Simulation summary

According to r2SCAN, an O atom (bonded to 2 In and 1 Zn; 3.05 Å from the defect) at an O vacancy holding one H (charge -1; as H on metal; the missing O was bonded to 1 In and 2 Ga; nearest metals Ga at 1.7 Å, Ga at 1.8 Å, In at 2.5 Å, Ga at 3.4 Å and Zn at 3.4 Å) in amorphous InGaZnO$_{4}$ cooled from the melt at 270 K/ps (remark: not checked against measurements; a learned potential made the glass; metals trap two of the electrons, and in HSE06 such forms are almost never as stable as charge +1; includes a lasting rearrangement of the glass; without the cell's charged background, about 0.2 eV higher per unit of positive charge; with the core hole its sign may differ) has an initial-state O 1s core-level binding energy shift relative to the O average in the defect-free film of -0.76 eV and an initial-state O 1s core-level binding energy shift relative to the same atom in the defect-free structure of -0.06 eV.